DFT results

a parallel bilayer of BN in Ab Bc stacking (under a vertical pressure of 0.5 GPa, sites lettered from the bottom, anions in capitals) was studied in optB86b-vdW (remark: not checked against measurements; sensitive to the choice of valence shells), where its interlayer spacing between the facing atomic planes equals 3.222 Å. Within rev-vdW-DF2//r2SCAN+rVV10, the reaction N-H* + BuCHCH2 → N-(BuCHCH2·H)* (BuCHCH2 = 1-hexene) on a-Si3N4 surface bearing 4.3 NH2 groups and 4.3 NH groups per nm² (slab cell with a surface area of 1.16 nm²) (remark: r2SCAN+rVV10 missed its lab check on barriers; its edge-sharing tetrahedra may be unusually reactive; one patch of a glass that a learned potential made; the slab has a lower form) is found to have an activation barrier (from the adsorbed state) of 1.97 eV and a transition-state energy (relative to the separated reactants) of 1.36 eV. a 2-atom Mn cluster on monolayer WS2 (unreacted with the surface) was studied in rev-vdW-DF2 (remark: the same calculation in r2SCAN+rVV10 missed its lab check; rests on an intact structure that is metastable against reacting with the surface; the heaped form may be barely stable, or a saddle; its magnetic state differs between methods), where its energy of the heaped or upright form less the flat-lying form equals 0.50 eV. Within r2SCAN, the hydrogen-nitrogen pair (H_i–N_O) in corundum (aluminum oxide) (lowest-energy configuration for each charge state) (remark: the pair may not be bound; not checked against measurements) is found to have a relaxation volume (charge -2, Fermi level at the valence band top) of 9.3 Å³, a relaxation volume (charge -2, Fermi level at the conduction band bottom) of -6.6 Å³, a slope of the formation energy with tensile biaxial strain in the (001) plane (charge -2, Fermi level at the valence band top) of -562 meV/%, a slope of the formation energy with tensile strain under uniaxial stress along [100] (charge -2, Fermi level at the valence band top, minimum over orientations) of -219 meV/% and a slope of the formation energy with tensile strain under uniaxial stress along [100] (charge -2, Fermi level at the valence band top, maximum over orientations) of -175 meV/%. Within r2SCAN, an O atom (bonded to 4 In; 3.48 Å from the defect) at an O vacancy (charge 0; the missing O was bonded to 3 In; nearest metals In at 1.8 Å, In at 2.3 Å, In at 2.3 Å, In at 3.1 Å and In at 3.6 Å) in amorphous InGaZnO_x (In/Ga/Zn molar ratio 10/1/1) (remark: not checked against measurements; a learned potential made the glass; it may ionize in a larger cell; with the core hole its sign may differ) is found to have an initial-state O 1s binding-energy shift (relative to its element's mean in the defect-free film) of -0.18 eV and an initial-state O 1s binding-energy shift (relative to the same atom without the defect) of -0.20 eV. Mo on Cu's site in amorphous Cu50Ta50 (mean over sites) was studied in PBEsol on r2SCAN geometries (remark: not checked against measurements; a learned potential made the glass; some hops differ from the host atom's; only 2 sites gave a value; sites were chosen for an easy hop of the host's atom), where its binding energy to a neighbouring Cu vacancy (positive if they attract) equals 0.33 eV. An O atom (bonded to 2 In and 1 Zn; to 2 In and 2 Zn without the defect; 1.64 Å from the defect) at interstitial H (charge +1; as a hydroxyl; nearest metals Zn at 2.4 Å, In at 2.7 Å, In at 2.9 Å, In at 2.9 Å and In at 2.9 Å) in amorphous InGaZnO_x (In/Ga/Zn molar ratio 5/1/3) was studied in HSE06 on r2SCAN geometries (remark: such values missed their lab check; a learned potential made the glass; includes a lasting rearrangement of the glass), where its quadrupole coupling C_Q of ¹⁷O equals 3.55 MHz. Within HSE06 (partly with r2SCAN force constants) + T-matrix and Boltzmann transport, a substitutional gold impurity at the silicon site (AuSi) in 4H-silicon carbide (4H phase, h site of the Si sublattice, -1 charge state, spin moment 2 μB, excluding scattering by free carriers, isotropic average) (remark: the same calculation in r2SCAN missed its lab check on dopants that give free carriers; the defect's scattering is probably a little low; leaves out scattering by the defect's spin or reorientation; from a small supercell, whose images affect the defect strongly; the force constants are rough) is found to have a lattice thermal conductivity at 300 K (1e17 defects/cm³) of 462 W/(m K), a lattice thermal conductivity at 300 K (1e18 defects/cm³) of 419 W/(m K), a lattice thermal conductivity at 300 K (1e19 defects/cm³) of 280 W/(m K) and a lattice thermal conductivity at 300 K (1e20 defects/cm³) of 103 W/(m K).